r²SCAN+rVV10 gives cuprite Cu2O (111) with a cubic Si (111) overlayer a work per unit area to separate the interface into two free surfaces of 2.46 J/m^2, a shortest nearest-neighbour distance across the interface of 1.66 angstrom and an interface dipole of 0.214 eV. r²SCAN+rVV10 gives orthorhombic PtO2 (010) with a cubic ZnS (110) overlayer, fit 2 a work per unit area to separate the interface into two free surfaces of 1.54 J/m^2, a shortest nearest-neighbour distance across the interface of 1.64 angstrom and an interface dipole of -2.16 eV. r²SCAN+rVV10 predicts that trigonal CaMg2As2 (0001) with a monoclinic As2S3 (010) overlayer has a work per unit area to separate the interface into two free surfaces of 0.539 J/m^2, a shortest nearest-neighbour distance across the interface of 2.50 angstrom and an interface dipole of 0.796 eV. r²SCAN+rVV10 gives fcc Cu (100) with a cubic Ca (100) overlayer, fit 2 a work per unit area to separate the interface into two free surfaces of 1.85 J/m^2, a shortest nearest-neighbour distance across the interface of 2.63 angstrom and a contact potential difference of -1.73 eV. r²SCAN+rVV10 predicts that cubic HfRu (100) with a NaCl-type PaN (100) overlayer has a work per unit area to separate the interface into two free surfaces of 4.11 J/m^2, a shortest nearest-neighbour distance across the interface of 2.22 angstrom and a contact potential difference of -1.37 eV. r²SCAN+rVV10 predicts that cubic PbTe (100) with a trigonal SrMg2Bi2 (10-11) overlayer has a work per unit area to separate the interface into two free surfaces of 0.694 J/m^2, a shortest nearest-neighbour distance across the interface of 2.84 angstrom and an interface dipole of -0.304 eV. r²SCAN+rVV10 gives Pm-3m RuAl(110) on Fm-3m PbSe(100) (remark: this method failed a lab check: work of separation) a work per unit area to separate the interface into two free surfaces of 1.66 J/m^2. r²SCAN+rVV10 gives I41/amd Sn(101) on Pm-3m HoMg(100), fit 4 a work per unit area to separate the interface into two free surfaces of 2.44 J/m^2, a shortest nearest-neighbour distance across the interface of 2.96 angstrom and a contact potential difference of 1.07 eV. r²SCAN+rVV10 predicts that orthorhombic SnS (100) with a bixbyite Dy2O3 (110) overlayer has a work per unit area to separate the interface into two free surfaces of 0.732 J/m^2, a shortest nearest-neighbour distance across the interface of 2.10 angstrom and an interface dipole of -1.41 eV. r²SCAN+rVV10 predicts that Fm-3m ZrN(100) on Pnma AlO2H(100) (remark: this method failed a lab check: work of separation) has a work per unit area to separate the interface into two free surfaces of 0.627 J/m^2. r²SCAN+rVV10 gives cubic InP (110) with a cubic CdS (110) overlayer a work per unit area to separate the interface into two free surfaces of 1.39 J/m^2, a shortest nearest-neighbour distance across the interface of 2.52 angstrom and an interface dipole of 0.196 eV. r²SCAN+rVV10 predicts that α-CaF2 (111) with a face-centered cubic Pd (100) overlayer (remark: this method failed a lab check: work of separation) has a work per unit area to separate the interface into two free surfaces of 0.585 J/m^2. r²SCAN+rVV10 predicts that cubic PbS (110) with a tetragonal Mo3B2 (201) overlayer (remark: this method failed a lab check: work of separation) has a work per unit area to separate the interface into two free surfaces of 2.05 J/m^2. r²SCAN+rVV10 predicts that P4/mbm Hf3Si2(110) on P6/mmm LaCu2(0001) has a work per unit area to separate the interface into two free surfaces of 3.82 J/m^2, a shortest nearest-neighbour distance across the interface of 2.22 angstrom and a contact potential difference of 0.148 eV. r²SCAN+rVV10 gives tetragonal TeO2 (101) with a monoclinic NiWO4 (010) overlayer a work per unit area to separate the interface into two free surfaces of 0.687 J/m^2, a shortest nearest-neighbour distance across the interface of 2.12 angstrom and an interface dipole of 0.572 eV. r²SCAN+rVV10 predicts that Pnma SrCaGe(001) on F-43m InP(111)B has a work per unit area to separate the interface into two free surfaces of 1.62 J/m^2, a shortest nearest-neighbour distance across the interface of 2.38 angstrom and an interface dipole of -2.78 eV.